Relaxed structures from a DFT study of N on C's site at the Lomer edge dislocation in C (Fd-3m)

They can include metastable forms and reference structures, such as a clean host or a free molecule. Learned potentials proposed many of the starting structures, and made any amorphous part.

The defect in the dipole's cell (C559N, net moment 1 μB), relaxed in r2SCAN:
560
Lattice="12.608 -12.6352 -1.2587 12.6073 12.6352 1.2585 0 0 10.0687" pbc="T T T"
C 12.605 -11.272 0
C 13.979 -10.378 -0.001
C 11.468 -10.334 0
C 12.909 -7.663 0
C 15.446 -7.686 0
C 7.973 -7.569 0
C 10.436 -7.629 0
C 11.687 -6.754 0
C 14.191 -6.767 0
C 16.753 -6.781 -0.001
C 6.72 -6.734 0
C 9.222 -6.74 0
C 5.481 -4.229 0
C 7.963 -4.229 0
C 10.4 -4.129 0
C 12.871 -4.061 0.003
C 15.419 -4.027 0.002
C 18.027 -3.979 -0.003
C 20.652 -3.984 -0.007
C 6.722 -3.432 -0.001
C 4.309 -3.302 0
C 9.135 -3.302 0
C 11.56 -3.185 0
C 14.072 -3.135 0.004
C 16.659 -3.086 0.002
C 22.015 -3.091 -0.002
C 19.354 -3.025 -0.011
C 5.921 -0.846 -0.001
C 7.52 -0.846 -0.001
C 0.98 -0.471 0
C 3.493 -0.544 0
C 9.946 -0.543 -0.001
C 12.46 -0.466 0
C 14.999 -0.415 0.003
C 23.661 -0.423 -0.001
C 17.636 -0.327 0.015
C 21.054 -0.313 -0.001
C 19.363 -2.117 1.233
C 14.549 2.334 1.246
C 12.465 -12.159 1.258
C 14.064 -9.483 1.258
C 11.558 -9.441 1.258
C 12.866 -8.56 1.258
C 15.412 -8.599 1.258
C 10.399 -8.499 1.258
C 6.721 -5.899 1.258
C 9.223 -5.892 1.258
C 11.688 -5.87 1.259
C 14.192 -5.858 1.258
C 16.755 -5.852 1.258
C 19.333 -5.852 1.257
C 5.468 -5.065 1.258
C 7.975 -5.065 1.258
C 10.436 -4.999 1.258
C 12.911 -4.96 1.259
C 15.45 -4.941 1.259
C 18.041 -4.91 1.257
C 6.721 -2.623 1.258
C 4.375 -2.436 1.258
C 9.067 -2.436 1.258
C 11.469 -2.293 1.258
C 13.991 -2.233 1.267
C 16.616 -2.183 1.266
C 22.082 -2.186 1.257
C 5.635 -1.674 1.258
C 7.806 -1.673 1.258
C 3.313 -1.432 1.258
C 10.128 -1.43 1.258
C 12.601 -1.349 1.26
C 15.157 -1.273 1.268
C 23.521 -1.308 1.258
C 17.87 -1.244 1.253
C 20.888 -1.196 1.254
C 5.166 1.19 1.258
C 8.271 1.191 1.258
C 2.532 1.312 1.258
C 10.9 1.316 1.258
C 13.423 1.378 1.255
C 22.737 1.436 1.258
C 15.857 1.485 1.274
C 18.231 1.648 1.266
C 20.418 1.68 1.257
C 6.719 2.075 1.258
C 3.973 2.186 1.258
C 9.463 2.187 1.258
C 12.059 2.263 1.257
C 16.971 2.433 1.271
C 21.676 2.444 1.256
C 19.317 2.616 1.262
C 5.427 4.905 1.258
C 8.016 4.904 1.258
C 10.602 4.95 1.257
C 13.136 4.978 1.257
C 15.612 5.009 1.258
C 18.073 5.068 1.259
C 6.723 5.845 1.258
C 9.299 5.852 1.257
C 11.858 5.87 1.257
C 14.362 5.882 1.258
C 16.826 5.897 1.258
C 15.652 8.505 1.258
C 10.642 8.603 1.257
C 13.185 8.568 1.258
C 14.493 9.447 1.258
C 11.989 9.489 1.258
C 12.605 -11.272 2.517
C 13.979 -10.378 2.517
C 11.468 -10.334 2.517
C 12.909 -7.663 2.517
C 15.446 -7.686 2.517
C 7.973 -7.569 2.516
C 10.436 -7.629 2.517
C 11.687 -6.754 2.517
C 14.191 -6.767 2.517
C 16.754 -6.781 2.517
C 6.72 -6.734 2.517
C 9.222 -6.74 2.517
C 5.481 -4.229 2.517
C 7.963 -4.229 2.517
C 10.4 -4.129 2.517
C 12.871 -4.061 2.517
C 15.42 -4.027 2.517
C 18.029 -3.98 2.517
C 20.65 -3.982 2.517
C 6.722 -3.432 2.517
C 4.309 -3.302 2.517
C 9.134 -3.302 2.517
C 11.56 -3.185 2.517
C 14.072 -3.135 2.517
C 16.664 -3.09 2.517
C 22.015 -3.09 2.517
C 19.351 -3.022 2.517
C 5.921 -0.847 2.517
C 7.519 -0.846 2.517
C 0.98 -0.471 2.517
C 3.493 -0.544 2.517
C 9.941 -0.542 2.517
C 12.442 -0.461 2.517
C 17.953 -0.505 2.517
C 14.97 -0.352 2.517
C 23.662 -0.423 2.517
C 21.054 -0.313 2.517
C 4.998 0.313 2.517
C 8.44 0.313 2.517
C 2.391 0.427 2.517
C 11.04 0.431 2.517
C 13.552 0.489 2.517
C 22.559 0.547 2.517
N 15.921 0.71 2.517
C 18.558 0.808 2.517
C 20.153 0.864 2.517
C 6.72 2.999 2.517
C 4.04 3.091 2.517
C 9.397 3.092 2.517
C 11.976 3.158 2.517
C 14.471 3.216 2.517
C 16.911 3.309 2.517
C 21.741 3.308 2.517
C 19.322 3.429 2.517
C 5.408 3.971 2.517
C 8.032 3.971 2.517
C 10.634 4.038 2.517
C 13.173 4.086 2.517
C 15.645 4.141 2.517
C 18.084 4.233 2.517
C 20.566 4.229 2.517
C 16.827 6.744 2.517
C 9.301 6.78 2.516
C 11.86 6.776 2.517
C 14.363 6.764 2.517
C 15.615 7.636 2.517
C 8.023 7.722 2.515
C 10.607 7.691 2.516
C 13.143 7.672 2.517
C 14.583 10.34 2.517
C 12.074 10.383 2.517
C 13.447 11.277 2.517
C 12.465 -12.159 3.775
C 14.064 -9.483 3.775
C 11.558 -9.441 3.775
C 12.866 -8.56 3.775
C 15.412 -8.599 3.775
C 10.399 -8.499 3.776
C 6.721 -5.899 3.775
C 9.223 -5.892 3.775
C 11.688 -5.87 3.775
C 14.192 -5.858 3.775
C 16.755 -5.852 3.775
C 19.333 -5.852 3.776
C 5.468 -5.065 3.776
C 7.975 -5.065 3.775
C 10.436 -4.999 3.775
C 12.911 -4.96 3.774
C 15.45 -4.941 3.775
C 18.041 -4.91 3.776
C 6.721 -2.623 3.776
C 4.375 -2.436 3.776
C 9.067 -2.436 3.776
C 11.469 -2.293 3.775
C 13.991 -2.233 3.766
C 16.616 -2.183 3.767
C 22.082 -2.185 3.776
C 19.362 -2.117 3.8
C 5.635 -1.674 3.776
C 7.806 -1.673 3.776
C 3.313 -1.432 3.776
C 10.128 -1.43 3.775
C 12.601 -1.349 3.773
C 15.157 -1.273 3.765
C 23.521 -1.308 3.776
C 17.87 -1.244 3.78
C 20.888 -1.196 3.779
C 5.166 1.19 3.775
C 8.271 1.191 3.776
C 2.532 1.312 3.775
C 10.9 1.316 3.776
C 13.423 1.378 3.779
C 22.737 1.436 3.776
C 15.857 1.484 3.759
C 18.231 1.648 3.767
C 20.418 1.68 3.776
C 6.719 2.075 3.776
C 3.974 2.186 3.775
C 9.463 2.187 3.776
C 12.058 2.264 3.777
C 14.549 2.334 3.787
C 16.971 2.434 3.763
C 21.676 2.444 3.777
C 19.317 2.616 3.771
C 5.427 4.905 3.775
C 8.016 4.904 3.775
C 10.602 4.95 3.776
C 13.136 4.978 3.777
C 15.612 5.009 3.776
C 18.073 5.068 3.775
C 6.723 5.845 3.775
C 9.299 5.853 3.776
C 11.858 5.87 3.776
C 14.362 5.882 3.776
C 16.826 5.897 3.775
C 15.652 8.505 3.775
C 10.641 8.603 3.775
C 13.185 8.568 3.775
C 14.493 9.447 3.775
C 11.988 9.489 3.775
C 12.605 -11.272 5.034
C 13.979 -10.378 5.034
C 11.468 -10.334 5.034
C 12.909 -7.663 5.034
C 15.446 -7.686 5.034
C 7.973 -7.569 5.033
C 10.436 -7.629 5.034
C 11.687 -6.754 5.034
C 14.191 -6.767 5.034
C 16.753 -6.781 5.034
C 6.72 -6.735 5.033
C 9.222 -6.74 5.033
C 5.481 -4.229 5.034
C 7.963 -4.23 5.034
C 10.4 -4.129 5.034
C 12.871 -4.061 5.031
C 15.419 -4.027 5.031
C 18.027 -3.979 5.036
C 20.652 -3.984 5.041
C 6.722 -3.432 5.034
C 4.309 -3.302 5.034
C 9.134 -3.302 5.034
C 11.56 -3.185 5.033
C 14.072 -3.135 5.029
C 16.659 -3.086 5.031
C 22.015 -3.091 5.036
C 19.354 -3.025 5.044
C 5.921 -0.846 5.034
C 7.52 -0.846 5.034
C 0.98 -0.471 5.034
C 3.493 -0.544 5.034
C 9.946 -0.543 5.034
C 12.46 -0.466 5.034
C 14.999 -0.415 5.03
C 23.661 -0.423 5.034
C 17.636 -0.327 5.018
C 21.054 -0.313 5.034
C 4.998 0.313 5.034
C 8.441 0.314 5.034
C 2.391 0.428 5.034
C 11.046 0.431 5.034
C 13.577 0.486 5.034
C 22.558 0.548 5.034
C 16.089 0.558 5.009
C 18.532 0.844 5.033
C 20.131 0.849 5.033
C 6.72 2.999 5.034
C 4.04 3.091 5.034
C 9.398 3.092 5.035
C 11.978 3.157 5.036
C 14.474 3.211 5.04
C 16.91 3.302 5.029
C 21.742 3.308 5.034
C 19.323 3.429 5.031
C 5.408 3.972 5.034
C 8.032 3.971 5.034
C 10.635 4.038 5.035
C 13.174 4.084 5.038
C 15.646 4.138 5.034
C 18.083 4.23 5.031
C 20.566 4.23 5.032
C 16.827 6.744 5.034
C 9.301 6.78 5.035
C 11.86 6.776 5.035
C 14.364 6.764 5.034
C 15.615 7.635 5.034
C 8.023 7.723 5.036
C 10.607 7.691 5.035
C 13.143 7.671 5.034
C 14.583 10.34 5.034
C 12.074 10.384 5.034
C 13.447 11.277 5.034
C 12.464 -12.159 6.293
C 14.064 -9.483 6.292
C 11.558 -9.441 6.293
C 12.867 -8.56 6.292
C 15.412 -8.599 6.292
C 10.399 -8.499 6.292
C 6.72 -5.9 6.293
C 9.222 -5.893 6.292
C 11.688 -5.87 6.292
C 14.192 -5.858 6.292
C 16.754 -5.852 6.293
C 19.333 -5.851 6.294
C 5.468 -5.065 6.293
C 7.974 -5.066 6.292
C 10.436 -5 6.292
C 12.912 -4.96 6.291
C 15.449 -4.941 6.292
C 18.038 -4.908 6.293
C 6.721 -2.623 6.293
C 4.375 -2.436 6.293
C 9.068 -2.436 6.293
C 11.469 -2.294 6.292
C 13.983 -2.246 6.29
C 16.589 -2.182 6.29
C 22.08 -2.184 6.293
C 19.344 -2.085 6.294
C 5.635 -1.673 6.293
C 7.807 -1.673 6.293
C 3.313 -1.432 6.293
C 10.129 -1.431 6.293
C 12.604 -1.354 6.292
C 15.143 -1.301 6.29
C 23.52 -1.307 6.293
C 17.78 -1.191 6.289
C 20.887 -1.191 6.293
C 5.166 1.19 6.293
C 8.274 1.19 6.293
C 2.532 1.312 6.293
C 10.907 1.314 6.293
C 13.441 1.368 6.293
C 15.916 1.442 6.284
C 22.738 1.436 6.292
C 18.241 1.673 6.291
C 20.415 1.676 6.292
C 6.72 2.075 6.293
C 3.974 2.186 6.293
C 9.465 2.187 6.293
C 12.066 2.26 6.293
C 14.575 2.308 6.292
C 16.981 2.439 6.29
C 21.675 2.44 6.292
C 19.326 2.623 6.291
C 5.427 4.905 6.293
C 8.016 4.904 6.293
C 10.603 4.949 6.293
C 13.137 4.976 6.294
C 15.614 5.007 6.293
C 18.073 5.066 6.291
C 6.723 5.845 6.293
C 9.299 5.852 6.293
C 11.858 5.869 6.294
C 14.363 5.881 6.293
C 16.827 5.896 6.292
C 15.652 8.505 6.293
C 10.642 8.603 6.293
C 13.186 8.568 6.293
C 14.493 9.447 6.293
C 11.989 9.489 6.293
C 12.605 -11.272 7.551
C 13.979 -10.378 7.551
C 11.468 -10.334 7.551
C 12.909 -7.663 7.551
C 15.446 -7.686 7.551
C 7.973 -7.569 7.552
C 10.436 -7.628 7.551
C 11.688 -6.754 7.551
C 14.191 -6.766 7.551
C 16.753 -6.781 7.551
C 6.72 -6.735 7.552
C 9.222 -6.74 7.552
C 5.481 -4.229 7.551
C 7.963 -4.23 7.551
C 10.4 -4.129 7.551
C 12.869 -4.064 7.551
C 15.416 -4.028 7.551
C 18.022 -3.973 7.551
C 20.648 -3.977 7.551
C 6.722 -3.432 7.551
C 4.309 -3.302 7.551
C 9.134 -3.302 7.551
C 11.559 -3.186 7.551
C 14.068 -3.142 7.551
C 16.654 -3.086 7.551
C 22.014 -3.089 7.551
C 19.338 -3.004 7.551
C 5.921 -0.846 7.551
C 7.521 -0.846 7.551
C 0.98 -0.471 7.551
C 3.493 -0.544 7.551
C 9.948 -0.544 7.551
C 12.463 -0.468 7.551
C 15 -0.419 7.551
C 23.661 -0.423 7.551
C 17.611 -0.312 7.551
C 21.053 -0.312 7.551
C 4.998 0.313 7.551
C 8.442 0.313 7.551
C 2.391 0.428 7.551
C 11.049 0.429 7.551
C 13.584 0.481 7.551
C 22.558 0.549 7.551
C 16.099 0.551 7.551
C 18.528 0.849 7.551
C 20.129 0.848 7.551
C 6.72 2.999 7.551
C 4.04 3.091 7.551
C 9.399 3.091 7.551
C 11.982 3.154 7.551
C 14.488 3.197 7.551
C 16.914 3.305 7.551
C 21.741 3.306 7.551
C 19.327 3.433 7.551
C 5.408 3.972 7.551
C 8.033 3.971 7.551
C 10.636 4.036 7.551
C 13.18 4.078 7.551
C 15.65 4.136 7.551
C 18.086 4.231 7.551
C 20.568 4.231 7.551
C 16.828 6.743 7.551
C 9.301 6.779 7.553
C 11.86 6.776 7.551
C 14.364 6.763 7.551
C 15.616 7.635 7.551
C 8.024 7.722 7.554
C 10.607 7.691 7.552
C 13.143 7.671 7.551
C 14.583 10.34 7.551
C 12.073 10.384 7.551
C 13.446 11.277 7.551
C 12.465 -12.159 8.81
C 14.064 -9.483 8.81
C 11.558 -9.441 8.81
C 12.867 -8.56 8.81
C 15.412 -8.599 8.81
C 10.399 -8.498 8.809
C 6.721 -5.899 8.81
C 9.223 -5.892 8.81
C 11.688 -5.87 8.81
C 14.192 -5.858 8.81
C 16.754 -5.852 8.809
C 19.333 -5.851 8.808
C 5.468 -5.065 8.81
C 7.975 -5.065 8.81
C 10.436 -5 8.81
C 12.912 -4.96 8.811
C 15.449 -4.941 8.81
C 18.038 -4.908 8.809
C 6.721 -2.623 8.81
C 4.375 -2.436 8.81
C 9.068 -2.436 8.81
C 11.469 -2.294 8.81
C 13.983 -2.246 8.811
C 16.589 -2.182 8.812
C 22.08 -2.185 8.809
C 19.344 -2.085 8.808
C 5.635 -1.673 8.81
C 7.807 -1.673 8.81
C 3.313 -1.432 8.81
C 10.129 -1.431 8.81
C 12.604 -1.354 8.81
C 15.143 -1.301 8.812
C 23.52 -1.307 8.809
C 17.78 -1.191 8.813
C 20.887 -1.191 8.809
C 5.166 1.19 8.81
C 8.274 1.19 8.809
C 2.532 1.312 8.81
C 10.907 1.314 8.809
C 13.441 1.368 8.809
C 15.916 1.442 8.818
C 22.738 1.436 8.81
C 18.241 1.673 8.811
C 20.415 1.676 8.81
C 6.72 2.075 8.81
C 3.973 2.186 8.81
C 9.465 2.187 8.809
C 12.066 2.26 8.809
C 14.575 2.308 8.81
C 16.981 2.439 8.813
C 21.675 2.44 8.809
C 19.326 2.623 8.811
C 5.426 4.905 8.81
C 8.016 4.904 8.81
C 10.603 4.949 8.809
C 13.137 4.976 8.808
C 15.614 5.007 8.809
C 18.073 5.066 8.811
C 6.723 5.845 8.81
C 9.3 5.851 8.809
C 11.859 5.869 8.808
C 14.363 5.881 8.809
C 16.827 5.896 8.81
C 15.652 8.505 8.81
C 10.641 8.603 8.81
C 13.185 8.568 8.81
C 14.493 9.447 8.81
C 11.988 9.489 8.81
C 4.998 0.313 10.068
C 8.441 0.314 10.068
C 2.391 0.427 10.068
C 11.046 0.431 10.068
C 13.577 0.486 10.068
C 22.558 0.548 10.068
C 16.089 0.558 10.093
C 18.532 0.844 10.069
C 20.131 0.849 10.069
C 6.72 2.999 10.068
C 4.04 3.091 10.068
C 9.398 3.091 10.068
C 11.978 3.157 10.066
C 14.474 3.21 10.062
C 16.91 3.302 10.073
C 21.742 3.308 10.068
C 19.323 3.429 10.071
C 5.408 3.972 10.068
C 8.032 3.971 10.068
C 10.635 4.037 10.067
C 13.175 4.084 10.064
C 15.646 4.138 10.069
C 18.083 4.23 10.071
C 20.566 4.23 10.07
C 16.827 6.744 10.068
C 9.301 6.779 10.066
C 11.86 6.776 10.067
C 14.364 6.764 10.068
C 15.615 7.635 10.068
C 8.024 7.722 10.066
C 10.607 7.69 10.067
C 13.143 7.671 10.068
C 14.583 10.34 10.068
C 12.073 10.384 10.068
C 13.446 11.277 10.068
